Calculated properties

Within r2SCANh, Ca8 In16 O31 Te1 [R3m, rhombohedral] (no spin) is found to have an average volume per atom of 14.4 A^3/atom.

the (401̄) Lu16 O16 Se7 Te1 surface [C2/m, monoclinic] was studied in r²SCAN, where its ionization energy equals 4.81 eV.

Within HSE06+D3, HgIn2SiAs4 [I-42m] is found to have a computed bandgap energy of 0.71 eV.

Within r²SCAN, the (321) surface of Fe2NiB [I-4] is found to have an E_surf of 2.51 J m⁻².

Within r2SCANh, Ge1 O4 Ti1 [Cmmm, orthorhombic] is found to have an average volume per atom of 9.8 A^3/atom.

Al1 Fe3 Lu2 [R3̄m, rhombohedral] was studied in r²SCAN, where its average volume per atom equals 16.4 A^3/atom.

the (001) Cd1 Cu2 Ge1 Te4 surface [I4̄2m, tetragonal] was studied in RPBE, where its DFT-RPBE adsorption energy E_ads of O equals 1.425 eV, its RPBE adsorption energy of OOH equals 4.36 eV and its energy of adsorption of O minus that of OOH using the Hammer–Hansen–Nørskov revised PBE (RPBE) functional equals -2.93 eV.

In the lab, LiNO3 (R-3c) shows a formation enthalpy of -483.1 kJ/mol (298 K). Within r2SCANh, lithium nitrate (LiNO₃) [R3̄c, rhombohedral] (no spin) is found to have an enthalpy of formation of -1.01 eV/atom.

Within r²SCAN, Sc2TeSe [R3m] is found to have an enthalpy of formation of -1.57 eV/atom.

the (101̄) N6 Ti4 Y1 surface [C2/m, monoclinic] was studied in r²SCAN, where its work function equals 2.67 eV.

Within the study of doping limits (r2SCAN, against HSE06's band edges), Ag1 Al1 Mg2 Te4 [I4̄2m, tetragonal] is found to have an n-type doping limit (E_CBM − E_F) of 0.93 eV, a p-type dopability limit above the valence band edge of 0.54 eV and a min(n-type doping limit below CBM, p-type doping limit above VBM) of 0.54 eV.

Rh2 Sr1 Zn9 [I4₁/amd, tetragonal] was studied in r²SCAN, where its shear modulus μ equals 37 GPa and its tensile modulus equals 98 GPa.